Simulation summary

## ZrNBr (space group R-3m), N on Br's site
r2SCAN+rVV10 with HSE06 band edges results
(2+/1+) charge transition level above the VBM: 0.54 eV
(2+/1+) charge transition level below the CBM: 1.82 eV

## AgCuCdSiSe4 (space group I-4, no. 82), silver on the cadmium site
r2SCAN with HSE06 band edges results
number of unpaired electrons in the 0 charge state: 1
number of unpaired electrons in the -1 charge state: 0.00

## HfSe2S (space group P21/m, no. 11)
r2SCAN+rVV10 results
single-layer electron affinity: 5.02 eV
vertical distance between the top and bottom atoms of a layer: 6.02 Å
stacking period per layer in the parent crystal: 9.25 Å
minimum interlayer atom–atom distance: 3.90 Å

## V4MoSb4 (space group I4/m, no. 87), (210) surface plane, terminated by VSb (out of V4MoSb2) over Sb, V3MoSb (out of V4MoSb2) and Sb
r²SCAN results
mean tensile surface stress (τ_11 + τ_22)/2: 0.3 N/m